Calculated properties

Formula, System, Theory, Remark, Result
gas-phase formation of TaH2F3 and HF from TaHF4 and H2 by protonolysis, -, PW6B95-D3(BJ)//ωB97X-D3(BJ), the same calculation in ωB97M-V missed its lab check on activation energies; the saddle lies below the separated products, H(TS) − H(separated reactants) at 298 K on the singlet (S = 0) surface 159.3 kJ mol⁻¹
amorphous In-Zn oxide (In:Zn = 1:2), "11 O atoms (those within 4 Å of the defect) at interstitial H (charge -1; as H on metal; nearest metals Zn at 1.6 Å, Zn at 1.9 Å, In at 2.2 Å, Zn at 3.0 Å and In at 3.4 Å)", r2SCAN, "not checked against measurements; a learned potential made the glass; usually not the lowest form at this charge; without the cell's charged background, about 0.2 eV higher per unit of positive charge", average defect-induced change in the initial-state O 1s binding energy of the same atoms -0.03 eV
amorphous oxide of In and Zn in the atomic ratio 1:5, "In atom (bonded to 5 O; 3.35 Å from the defect) at an O vacancy holding one H (charge +1; as H on metal; the missing O was bonded to 4 Zn; nearest metals Zn at 1.9 Å, Zn at 2.0 Å, Zn at 2.2 Å, Zn at 2.3 Å and Zn at 2.7 Å)", r2SCAN, "such values missed their lab check, which had only other elements; a learned potential made the glass", C_Q (e²qQ/h) of ¹¹⁵In -159 MHz; electric field gradient asymmetry parameter 0.78
reaction Rh(CH2CHCHCH2)* + O* → Rh(CH2CHCHCH)* + OH* on the Rh(100) surface, -, RPBE//rev-vdW-DF2, this method puts whole depositions too far uphill, ΔrE for separately adsorbed species -0.03 eV